Simulation summary

C₁₈H₁₆S₂ (space group P2₁/c), at 3 GPa by rVV10 (remark: doubtful: the cell isn't fully relaxed; without LO-TO splitting) → highest-frequency Γ mode without LO–TO splitting 3161 1/cm
intermetallic FeGaAl (space group I4mm), at 2 GPa by WC → volume 13 Å^3/atom